{"formula": "GeSiCSn", "sg": "P3m1", "xc": "vdW-DF2", "density of states within about 0.2 eV of the Fermi energy [states/eV per atom]": 0.198}